Computed values

r2SCAN+rVV10 predicts that HfCl4 adsorbed on a full inhibitor layer of phenol (bound by phenol → C6H5O* + ½ H2; 4.7 per nm²) on clean (111) surface of copper (1.48 nm² cell) (remark: not checked against measurements) has a molecular adsorption energy (negative if bound) of -0.39 eV. rev-vdW-DF2//r2SCAN+rVV10 predicts that (cyclopentadienyl)tris(dimethylamido)hafnium adsorbed on a full inhibitor layer of trimethoxy(phenyl)silane (bound by SiPh(OMe)3 + H* → SiC8H11O2* + CH4O; 2.5 per nm²) on a-HfO$_{2}$ with an OH site density of 6.7 sites/nm² (1.19 nm² cell) (remark: not checked against measurements; one patch of a glass that a learned potential made) has a molecular adsorption energy (negative if bound) of -0.72 eV.